Simulation summary

Crystal, Symmetry, System, Functional, low-frequency dielectric constant used as input to AMSET, Effective polar-mode energy E_po [meV]
Ca₆Sn₂NH, Fm3̄m, "temperature: 600, bands: hse06, carriers: holes, doping: 19", phonons at Γ and the response to a field (r2SCAN), 24.0, 28
silicon ditelluride, I4̄2d, "temperature: 900, bands: hse06, carriers: electrons, doping: 19", phonons at Γ and the response to a field (r2SCAN), 9.4, 23
TlScSe₂, R3̄m, "temperature: 900, bands: hse06, carriers: electrons, doping: 19", phonons at Γ and the response to a field (r2SCAN), 27.6, 21
Ga2Se3, C2/m, "temperature: 900, bands: hse06, carriers: holes, doping: 19", phonons at Γ and the response to a field (r2SCAN+rVV10), 8.2, 29
Hg₁₁ZnS₁₂, P1, "temperature: 600, bands: hse06, carriers: electrons, doping: 19", phonons at Γ and the response to a field (r2SCAN), 26.8, 10